Computed values

| compound | space group | case | functional | remark | result |
|---|---|---|---|---|---|
| greenockite (CdS) | - | W$_{Cd}$ | HSE06 | spin-orbit coupling matters here, and is left out; less sure for a partly filled d or f shell; a charge may not be stable | E(3+/2+) - E$_{VBM}$ 0.20 eV; E$_{CBM}$ - E(3+/2+) 2.03 eV |
| amorphous InGaZnO$_4$ with a low mass density of 5.24 g cm⁻³ | - | O atom (bonded to 2 Ga and 1 Zn at 1.84 to 1.99 Å), quenched sample no. 2, free of defects | HSE06 on r²SCAN geometries | such values missed their lab check; a learned potential made the glass | ¹⁷O quadrupolar coupling constant C_Q 5.75 MHz |
| redox pair [NiF$_2$(H$_2$O)$_4$]⁺/[NiF$_2$(H$_2$O)$_4$]⁰ (aqueous, n = 1) | - | - | ωB97M-V/SMD//B3LYP-D4 with no outer waters and a literature proton hydration energy | this method missed its lab check; the method's mean absolute error on like measurements is 0.49 V | standard reduction potential E° versus the standard hydrogen electrode 2.55 V |
| gas-phase reaction Hf(OMe)4 → HfH(OMe)3 + HCHO | - | - | ωB97M(2)//PBE0-D3(BJ) | not checked against measurements; the saddle lies below the separated products | enthalpy of activation at 298 K (one step) 227.1 kJ/mol |
| Mo_Te + V_Te (same atomic plane) in a free-standing 2H-MoTe$_2$ ML | - | - | HSE06 | - | maximum stable defect charge q$_{max}$ 1 e; most negative thermodynamically stable charge -1 e |
| H-covered Si(100)-p(2×1) with all dimers doubly occupied (one H per dimer Si) | - | O atom (in Cl2HMoO; bonded to Mo) of reacted MoO2Cl2 (split into Cl2HMoO (with H from the slab, on Si) and O (on Si)), surface concentration Γ = 0.85 nm⁻² | PBEsol ΔSCF on r²SCAN+rVV10 geometries | its lab check passed, but had no case like this; other products may be lower; less sure, as electrons probably drifted into a level that the hole pulls down | O 1s BE (vs. E$_{vac}$ of the adsorbate-free surface, one-point calibration to experiment) 535.94 eV |
| c-C(CH$_3$)CH$_2$CH$_2$CHCH on Al$_3$Sc(111) with mixed Al/Sc termination | - | - | rev-vdW-DF2 | - | minimum bond length from adsorbed-species carbon to surface scandium 2.44 angstrom; minimum bond length from adsorbed-species carbon to surface aluminum 2.23 angstrom; maximum C–C bond distance in the adsorbate 1.56 angstrom |
| a-SiO$_2$ with a surface OH coverage of 4.1 per nm² | - | reaction [C2H3O2]* + WF6 → F* + [C2H3O2]WF5 at a full inhibitor layer of acetic acid (bound by AcOH + OH* → C2H3O2* + H2O; 3.4 per nm²), 1.45 nm² slab cell, gas phase at 10 Pa | transition-state theory on HSE06-D3(BJ)//r²SCAN+rVV10 | not checked against measurements; an unconfirmed saddle; one patch of a glass that a learned potential made; the slab has a lower form; with estimated vibrations | log10(r$_{net}$ / s⁻¹) per site at 250 °C, competing reactions neglected -12.3; log10(r$_{net}$ / s⁻¹) per site at 400 °C, competing reactions neglected -9.8; log10(r$_{net}$ / s⁻¹) per site at 550 °C, competing reactions neglected -8.2 |
| aqueous-phase scission of the silicon–oxygen bond in Si(OH)$_2$F-OSiH$_3$ (a molecular model for SiO$_2$) by the OH⁻ ion | - | no further explicit waters, etchant at 1 mol/L, associative path | ωB97M-V/SMD//B3LYP-D4 | this method missed its lab check; with so few waters the separated reactants lie too high, so the etchant seems too reactive | reactant complex (RC) electronic energy relative to infinitely separated reactants -105.5 kJ/mol; electronic energy of the first transition state (Si–O bond formation with hydrogen transfer) with respect to the isolated reactants -54.3 kJ/mol; electronic energy of the intermediate adduct with respect to the isolated reactants -132.2 kJ/mol; electronic energy of the second saddle point (Si-O breaking) relative to the separated-reactant asymptote -80.6 kJ/mol; ΔE$_{el}$(separated reactants → product complex) -96.9 kJ/mol |
| amorphous 5:1:3 indium-gallium-zinc oxide | - | O atom (neighbours In at 2.13 Å (which has 5 O), In at 2.14 Å (5 O), In at 2.21 Å (6 O), In at 2.24 Å (6 O); 3.0 Å from the defect) at interstitial H (charge -1; as H on metal; nearest metals In at 2.0 Å, In at 2.0 Å, Zn at 2.4 Å, Zn at 2.8 Å and In at 3.6 Å) | HSE06 on r²SCAN geometries | such values missed their lab check; a learned potential made the glass; usually not the lowest form at this charge | ¹⁷O quadrupolar coupling constant C_Q 2.09 MHz; η$_Q$ 0.23 |
| SiOC(CH3)(CHC(CH3)(O)) adsorbed on Mo(321) | - | - | rev-vdW-DF2 | - | minimum bond length from adsorbed-species carbon to surface molybdenum 2.35 angstrom; minimum bond length from adsorbed-species oxygen to surface molybdenum 2.14 angstrom; minimum bond length from adsorbed-species silicon to surface molybdenum 2.48 angstrom; maximum C–C bond distance in the adsorbate 1.51 angstrom; longest C-O bond length in the adsorbate 1.45 angstrom; oxygen–silicon bond length in the adsorbate 1.90 angstrom |
| zincblende GaP | - | V$_{Ga}$–V$_{P}$ center, -3 charge state, S = 1/2, symmetry close to Cs | DD-PBE0 on HSE06 geometries | - | total spin population on the Ga atoms 0.64 electrons; total spin population on the P atoms 0.36 electrons |
| ionization of the monoanion [VO$_2$Cl(OH)]⁻ to the dianion [VO$_3$Cl]²⁻ and H⁺ in aqueous media | - | - | ωB97M-V/SMD//B3LYP-D4 with 12 explicit outer waters | this method missed its lab check; the method's mean absolute error on like measurements is 1.6 log units | acidity constant pK_a at 25 °C 7.1; standard-state reaction Gibbs free energy (25 °C) 40.4 kJ/mol |
| two-atom system of uncharged Ne and Cd in free space | - | vs. E$_{cm}$, classical scattering on the repulsive part of V(r), lowest state found | scalar-relativistic LDA | not checked against measurements | momentum-transfer cross section at 100 eV 3.40 Å²; momentum-transfer cross section at 300 eV 1.97 Å²; momentum-transfer cross section at 1000 eV 0.974 Å²; momentum-transfer cross section at 3000 eV 0.457 Å² |
| gas-phase reaction TaI2 → TaI + I | - | - | a collision-limit estimate on ωB97M-V//PBE0-D3(BJ) | not checked against measurements; a ground state's spin is unsure; spin-orbit coupling is treated only roughly | common logarithm of an upper bound on the high-pressure-limit rate constant in s⁻¹ at 200 °C -24.0; common logarithm of an upper bound on the high-pressure-limit rate constant in s⁻¹ at 300 °C -17.0; common logarithm of an upper bound on the high-pressure-limit rate constant in s⁻¹ at 400 °C -12.0 |
| interstitial N at the coincidence interface of Si-terminated NiSi2(111) with Ti-terminated TiN(111) | - | most stable interstitial site, one solute atom per 0.88 nm², matched at 7:12 surface cells, rotated by 10.9°, TiN strained by -2.8% and -2.8% | r2SCAN | not checked against measurements; an idealized interface, with no sites tried inside the TiN | segregation energy, E$_{seg}$, with the solute at an interstitial site in bulk NiSi$_2$ as reference (negative for attraction) -2.28 eV |
| gas-phase reaction Cr(CO)5(PEt3) → Cr(CO)5 + PEt3 | - | - | CCSD(T)//PBE0-D3(BJ) | the program warned about an electronic state | enthalpy of bond dissociation at 298 K 224.3 kJ/mol |
| the reaction Al(acac)Cl2* → AlCl2* + acac* on Al/Ni-terminated NiAl(110) | - | acac: acetylacetonate | rev-vdW-DF2 | this method puts whole depositions too far uphill | surface reaction energy ΔE, each adsorbate in its own cell 0.56 eV |
| surface reaction SiClN(CH$_3$)$_2$_ads → SiN(CH$_3$)$_2$_ads + Cl_ads on Ti$_5$Si$_3$(0001), Si/Ti termination | - | - | rev-vdW-DF2 | not checked against measurements; the program warned about an electronic state | surface reaction energy ΔE, each adsorbate in its own cell -0.94 eV |
| H interstitial near the interface of SiO$_2$ and Si$_{0.75}$Ge$_{0.25}$(001) strained to Si | - | 5.4 Å into the amorphous SiO2 from interface 1, bonded to 1 O at charge +1, bonded to 1 Si at charge -1, Fermi level at the VBM of Si0.75Ge0.25, against H2 molecules | HSE06 | one site in one model; not checked against measurements | E^f (q = +1) 1.46 eV; E^f (q = 0) 2.29 eV |
| a free-standing (112) film of 8 cation layers cut from tetragonal (P42/nmc) ZrO2 | - | indexed on a 3.6 × 3.6 × 5.2 Å cell, with 1 NH3 taken up on each face per 37 Å² cell | r²SCAN+rVV10 | not checked against measurements; it may have no barrier to the lower form; sensitive to the arrangement of H; only metastable | cation layer 7–8 spacing (numbering from the higher-E$_{vac}$ side) 1.671 angstrom |
| SrPdGa3 | Cmcm | r2SCAN structure, axes c < a < b | PBEsol | - | v$_F$ (Fermi-surface average) 6.83 ×10⁵ m/s |
| gaseous CoCl | - | name: cobalt monochloride | CCSD(T)//ωB97X-D3(BJ) | not checked against measurements; spin-contaminated; not a one-electron transition, so may not be a spectrum's first strong band | IE_v 8.57 eV |
| MoO(NH)Cl* decomposition to MoO(NH)* + Cl* over Mo/N-terminated β-Mo$_2$N(001) | - | - | optB88-vdW//rev-vdW-DF2 | the same calculation in rev-vdW-DF2 missed its lab check; the program warned about an electronic state | activation energy from the adsorbed reactant 0.29 eV |